Simulation summary

formula	symmetry	method	surface energy [J/m²]
Nb4LaO6(100)	P4/mmm	r²SCAN	1.40